Computed values

crystal	symmetry	case	method	remark	result
monoclinic ZrO2	-	O vacancy defect neighboring a Sr dopant on a Zr site, lowest formation energy configuration for each q	DD-r2SCAN	not checked against measurements	transition level above valence band (-1/-2) 5.32 eV; pressure coefficient of the transition level's height above the valence band (-1/-2) 14 meV/GPa; pressure coefficient of the transition level's depth below the conduction band (-1/-2) -13 meV/GPa
intralayer Fe interstitial in free-standing monolayer InSe	-	-	rev-vdW-DF2	the same atoms are lower as another defect; its charges may be different centres; such values missed their lab check	transition level above valence band (+1/0) 0.67 eV; transition level below conduction band (+1/0) 0.80 eV; transition level relative to the vacuum level (+1/0) -5.49 eV; transition level above valence band (0/-1) 2.46 eV; transition level below conduction band (0/-1) -1.00 eV; transition level relative to the vacuum level (0/-1) -3.70 eV
rhombohedral LaAlO3	R-3c	Mg on Al's site	HSE06	r2SCAN misplaces the host's 4f levels; a lower state may be missing; a charge may not be stable; the host's gap may be too narrow; not checked against measurements	transition level above valence band (0/-1) 0.35 eV; transition level below conduction band (0/-1) 5.13 eV
Si	-	Si self-interstitial neighboring a substitutional Bi impurity, total magnetic moment 0 μB for q = +3 and 1 μB for q = +2	HSE06	one charge is never the lowest (negative U); the pair isn't bound at some charges	transition level above valence band (+3/+2) 0.33 eV; transition level below conduction band (+3/+2) 0.81 eV
C	Fd-3m, #227	C vacancy neighboring a substitutional N impurity, total magnetic moment 1 μB for q = 0 and 2 μB for q = -1	HSE06	may be a broken-symmetry spin state	transition level above valence band (0/-1) 2.61 eV; transition level below conduction band (0/-1) 2.69 eV
luzonite Ga3AlAs4	P-43m	interstitial Pd, an ordered alloy	HSE06	a lower state may be missing; less sure for a partly filled d or f shell; a charge may not be stable; this method missed its lab check	transition level above valence band (+1/0) 0.08 eV; transition level below conduction band (+1/0) 1.59 eV
C-type La2O3	-	Al dopant on a La site, at the 24d position, 6 × O at ⟨d⟩ = 2.45 Å	G0W0 from r2SCAN + r2SCAN relaxation energies	r2SCAN misplaces the host's 4f levels; a charge may not be stable; the host's gap may be too narrow; not converged with the cell's size; not checked against measurements	transition level above valence band (-1/-2) 5.09 eV
indium interstitial in amorphous La2O3	-	cell average, taking the minimum-energy configuration from each cell	PBEsol on r2SCAN geometries	not checked against measurements; a learned potential made the glass; charge or spin leaves the guest in some cells; this method may prefer other sites	transition level above valence band (+1/0) 2.69 eV
4H-SiC	-	Mg dopant on a Si site neighboring a Cl dopant on a C site, lowest formation energy configuration for each q	DD-r2SCAN	not checked against measurements	transition level above valence band (0/-1) 2.98 eV; pressure coefficient of the transition level's height above the valence band (0/-1) 7 meV/GPa; pressure coefficient of the transition level's depth below the conduction band (0/-1) -4 meV/GPa
ordered Mg0.5Zn0.5O	Pmc2_1, #26	K at an interstitial site, ordered alloy	HSE06 + a hydrogenic model with r2SCAN's band mass	a lower state may be missing; the host's gap may be too narrow; this method missed its lab check	transition level above valence band (+1/0) 3.78 eV; transition level below conduction band (+1/0) 0.08 eV
ordered In0.5Al0.5P	P-4m2, #115	Br dopant on a P site	r2SCAN with HSE06 band edges	-	transition level above valence band (+2/0) 1.54 eV; transition level below conduction band (+2/0) 0.72 eV
Cl on N's site beside a vacancy of N in free-standing monolayer h-BN	-	-	HSE06	such values missed their lab check	transition level above valence band (+2/+1) -1.44 eV; transition level relative to the vacuum level (+2/+1) -8.01 eV; transition level above valence band (+1/0) 1.30 eV; transition level relative to the vacuum level (+1/0) -5.26 eV; transition level above valence band (0/-1) 3.61 eV; transition level relative to the vacuum level (0/-1) -2.96 eV